the gas-phase dissociative electron attachment e⁻ + BCl(NEt2) → BCl⁻ + NEt2 by CCSD(T)//ωB97X-D3(BJ) (remark: not checked against measurements) -> minimum energy thermochemically required for the reaction at 0 K 3.67 eV
Hf0.5Zr0.5O2 + 12.5 at.% Al (cation basis), orthorhombic Pbca, antipolar, with 3.12% of O sites empty to balance the dopant charge, fully relaxed, single Hf14Zr14Al4O62 SQS by r²SCAN+rVV10 -> Bader charge of Al (average) 2.59 e, Bader charge of Hf (average) 2.72 e, Bader charge of Zr (average) 2.68 e, Bader charge of O (average) -1.39 e
cubic BAs, point defect Sb_B, 1E20 defects/cc, defect charge +2, free-carrier scattering off by PBEsol (partly with r²SCAN force constants) + T-matrix and Boltzmann transport (remark: the same calculation in r2SCAN missed its lab check on dopants that give free carriers; from a small supercell, whose images affect the defect strongly) -> drop in κ_lat at T = 300 K 88 %, defect-induced thermal resistivity at 300 K 6.1 m K/kW
sapphire (Al2O3), point defect Pb_Al by DD-RSH-CAM (remark: this method missed its lab check) -> q_max (stable charge states) 1 e, lowest stable defect charge state -1 e
a-In–Ga–Zn–O with cation ratio In:Ga:Zn = 1:2:1, O atom (bonded to 1 In and 2 Ga at 1.86 to 2.30 Å), pristine, quenched model 1 by HSE06 on r²SCAN geometries (remark: such values missed their lab check; a learned potential made the glass) -> ¹⁷O quadrupolar coupling constant C_Q 5.10 MHz
tetragonal CuAl2 [I4/mcm], interstitial-interstitial H–O complex, θ phase, 96-site supercell, H–O distance 4.39 Å, no common host neighbours, H coordinated by 2 Al and O by 4 Al by PBEsol on rescaled r²SCAN geometries (remark: not checked against measurements) -> binding energy Eb (positive values indicate an attractive interaction) 0.039 eV
intermediate of the gas-phase ligand exchange ScCp3 + Al(CH3)3 → Sc(CH3)Cp2 + Al(CH3)2Cp, spin singlet, original and newly formed bonds coexisting by PBE0-D3(BJ)//ωB97X-D3(BJ) (remark: not checked against measurements) -> ΔH(298 K) relative to separated reactants -45.7 kJ mol⁻¹
Zn occupying a single Si vacancy 1.4 Å below the MnP-type RhSi(011) surface with Si termination, axes chosen so that b < a < c by RPBE on rescaled rev-vdW-DF2 geometries (remark: the same calculation in rev-vdW-DF2 missed its lab check on pure metals) -> formation energy of substitutional Zn on the Si site (referenced to the elemental solids) 1.56 eV, seg. energy (ref. like site at depth 4.2 Å, negative favors this site) 0.04 eV
beta-Ga2O3, V_O, O_3c site (2 oct. Ga nearest neighbors), charge-neutral by r²SCAN + T-matrix (remark: not checked against measurements; a lower structure may have been missed; this charge state may not be the stable one) -> frequency of resonant phonon scattering 1.4 THz
amorphous HfO2 with 6.7 OH per nm², reaction [C5H7O2]* + Hf(OtBu)4 → OtBu* + [C5H7O2]Hf(OtBu)3* (Hf(OtBu)4 = tetrakis(tert-butoxo)hafnium) at a full inhibitor layer of acetylacetone (enol) (bound by Hacac + OH* → C5H7O2* + H2O; 3.3 per nm²), less one molecule per cell,, 1.19 nm² cell by ωB97M-V//r²SCAN+rVV10 (remark: not checked against measurements; an unconfirmed saddle; crowded by its periodic images; one patch of a glass that a learned potential made) -> reaction barrier from the adsorbed state 1.86 eV
nitrogen loss from adsorbed HCN (HCN* → CH* + N*) on the Ni/Si-terminated NiSi(010) slab with bulk axes b < a < c by r²SCAN+rVV10//rev-vdW-DF2 (remark: the same calculation in rev-vdW-DF2 missed its lab check) -> activation energy (Ea) relative to the adsorbed reactant state 1.21 eV, transition-state energy relative to the gas-phase reactant -0.85 eV
gaseous SbCl, name: antimony monochloride by ωB97M-V//ωB97X-D3(BJ) -> Sb 5p contribution to the orbital occupied by the extra electron at the optimized anion geometry 94 %, Cl 3p contribution to the orbital occupied by the extra electron at the optimized anion geometry 5 %, excess-electron orbital RMS radius (optimised anion) 1.9 Å
freestanding (100)-oriented monoclinic ZrO2 (P21/c) thin film with a thickness of 6 cation layers, biaxially strained by +3%, no adsorbates by HSE06 on r²SCAN+rVV10 geometries (remark: this method missed its lab check; the k-mesh can miss a band edge) -> bulk-referenced ionization potential (average of the two surfaces) 8.51 eV
polar orthorhombic (Pca21) Hf0.5Zr0.5O2 with Ce on 3.12% of the cation sites, stress-free, one quasi-random Zr16Hf15CeO64 cell, single domain, axis 1 the long one and 3 along the polarization as counted from fluorite by DFT-LDA (remark: not checked against measurements) -> elastic constant C44 90 GPa, elastic constant C55 95 GPa, elastic constant C66 133 GPa
SiO2 (amorphous, 4.1 surface OH per nm²), surface O atom (bonded to H and Si, and to Mg of the adsorbate; level with the adsorbate-free surface's top heavy atom; one of 2 alike) beside intact adsorbed MgCp2, adsorbed at a surface density of 0.69 × 10¹⁴ per cm² by r²SCAN ΔSCF on r²SCAN+rVV10 geometries (remark: its lab check passed, but had no case like this; one small patch, and a learned potential made the glass; the surface is metastable, as it has a lower form; partly dissociated, with a bond stretched by over 18%) -> O 1s BE (vs. E_vac of the adsorbate-free surface, one-point calibration to experiment) 538.07 eV, O 1s core-level shift with respect to the substrate line -0.13 eV, initial-state contribution to the substrate-referenced oxygen 1s binding-energy shift -0.13 eV, O 1s final-state shift vs. the substrate line 0.00 eV
Cl adsorbed on clean cubic TaN(100), coverage 5.2 nm⁻², cell area 0.77 nm² by r²SCAN+rVV10 (remark: r2SCAN+rVV10's magnetism here may be an artefact; the starting surface has a lower form) -> mean Bader charge before modification of surface Ta bonded to 1 Cl of the added atoms 1.90 e, mean net atomic charge (Bader) after modification, surface Ta with 1 added Cl neighbors 2.23 e, starting mean length of the surviving Ta–N back bonds at surface Ta to which 1 added Cl will be bonded 2.189 Å, post-modification average Ta–N back-bond distance (unbroken bonds) at surface Ta sites with 1 added Cl 2.204 Å
c-Si, Sn_Si–F_i pair, charge 0, spin 1/2, about Cs symmetry, nucleus: Si with 4 Si at 2.33 to 2.36 Å, 5.44 Å from the atom with the most spin by HSE06 hybrid DFT (remark: this charge is never the stable one; probably depends on the cell's size; the isotropic part lacks core polarization) -> weakest principal silicon-29 hyperfine coupling -32.0 MHz, intermediate-magnitude principal value of the ²⁹Si hyperfine tensor -32.3 MHz, ²⁹Si HF tensor principal value Aii (largest in magnitude) -36.7 MHz
cubic TiN [Fm-3m], [011] step on the (100) surface, single-height step on vicinal (3 -1 1) with 4.5 Å wide terraces, no reconstruction, PBEsol lowest-energy edge at midpoint chemical potentials, minimum coordination number 3 at N, 0.5 extra N atoms per repeat unit with respect to the bulk and terraces, at the N site with coordination number 3 within 2.53 Å by DFT (PBEsol) -> atomic shift from the bulk-truncated position perpendicular to the vicinal plane (positive toward the vacuum) -0.19 Å, average relative bond-length change Δd/d_bulk -8.8 %
Ir(111) surface with a 1/4 ML (2×2) oxygen overlayer in fcc hollow sites, Al atom (bonded to O and 2 C, and to O of the surface) of intact adsorbed AlMe2(OiPr), adsorbed at a surface density of 0.98 × 10¹⁴ per cm² by r²SCAN on r²SCAN+rVV10 geometries (remark: at best metastable, as a reacted form is lower) -> Q_Bader of Al (ground state) 2.35 e, Bader atomic charge q(Al) in the core-hole final state, hole charge counted 2.56 e, Bader electron gain ΔN of the adsorbate in response to core ionization (overestimates the transferred charge) 0.39
gaseous Ti(NH2)4, name: tetraamidotitanium by ωB97X-D3(BJ) -> ZPVE 2.694 eV
the first intermediate in the aqueous cleavage of the Si-N bond of SiF3-N(SiH3)2 (a cluster model of silicon nitride) by H2SO4, 3 further explicit waters, etchant at 1 mol/L, its parts already together, associative path; at this point: adduct by B3LYP-D4/C-PCM -> distance between the central Si and the leaving N 1.723 Å, Si-O bond length (entering group) 1.749 Å, angle of the new bond relative to the bond to the leaving group 123 degrees
bare Co(0001), C atom (in C4H10Ga; bonded to 2 H, C and Ga; one of 2 alike) of reacted GaEt3 (split into C4H10Ga (on Co) and C2H5 (on Co)), coverage 1.19 per nm² by r²SCAN+rVV10 (remark: other products may be lower) -> minimum C–H bond length 1.09 Å, maximum bond distance r_max(C–H) 1.10 Å, d(C–C) 1.53 Å, bonded C–Ga distance 2.01 Å, height z (z = 0 at the top heavy atom of the adsorbate-free surface) 3.2 Å
transition state 2 of the aqueous-phase Si(CH3)(NH2)2-NHSiH3 + HF reaction (Si–N scission, cluster model of SiCN), 3 further explicit waters, etchant at 1 mol/L, associative path; at this point: 2 H transfers by ωB97M-V/SMD//B3LYP-D4 -> Wiberg bond order (WBO) of the silicon–nitrogen bond to the leaving group 0.74, intrinsic atomic orbital (IAO) charge on the Si center 1.66 e, IAO charge q(N) of the leaving atom -1.18 e
cubic Fe [Im-3m], H–vacancy complex, ferromagnetic state, H–Fe coordination number 5 by RPBE -> H Bader charge -0.32 e, Bader atomic volume of hydrogen 4.4 Å³, magnetic moment on the H atom 0.03 μ_B, defect-induced change in the total magnetic moment -0.2 μ_B